Cd2RaAs2 in P-3m1, no. 164, substitutional Si on the As site, x_Si = 16.7% / DFT (r2SCAN) (remark: doubtful) / total spin magnetic moment of the cell 0.152 μ_B / highest spin magnetic moment among all atomic sites 0.025 μ_B
InRh2Y2(010) surface in Immm, no. 71, 8.7 Å thick film / hybrid DFT (HSE06) / theoretical bandgap energy 0.00 eV
K2TlBr3 in Immm, (001) surface, 7.0 Å film / LAK / electron affinity χ 1.34 eV
orthorhombic SiSe2, substitutional Li on the Si site, 1 out of 12 / BEEF-vdW / theoretical maximum bandgap in the neighbourhood of the Fermi energy 1.816 eV / theoretical E_gap (HOMO-LUMO) 0.021 eV [measured: undoped SiSe2 (phase not stated): band gap = 2.4 eV]
FeNb3Ta2 in Cm, no. 8 / hybrid DFT (HSE06) / theoretical bandgap energy 0.00 eV
Ni5Pt2Fe2(100) surface in C2/m, no. 12, 12.0 Å thick film / r²SCAN+rVV10 / total magnetic moment per atom 1.21 Bohr magnetons per atom
Ta2SnPtSe8 in P3m1, no. 156, neutral Se-site vacancy (site 7 of 8), 36-atom supercell / DFT (LDA) / electronic DOS in a window of about ±0.4 eV centered on the Fermi energy 0.326 states/eV per atom
Al3In5As8 in Pm, no. 6, neutral In-site vacancy (site 2 of 5), 32 atoms per supercell, pure elements as reference / PET-OMat-S (machine-learned potential) / ΔEf 3.00 eV